Computed values

Mo2Fe [I4/mcm] / r2SCAN meta-GGA / absorptive part ε2 of the interband dielectric function averaged from 800 to 2500 nm: 63
strontium copper silicide (SrCu4Si) [Cmmm] / r2SCAN meta-GGA / Cu 3d PDOS per atom integrated over occupied states: 9.8 / barycentre of the filled part of the Cu 3d band referenced to the Fermi energy: -3.22 eV / Si 3p PDOS per atom integrated over occupied states: 3.7 / barycentre of the filled part of the Si 3p band referenced to the Fermi energy: -3.50 eV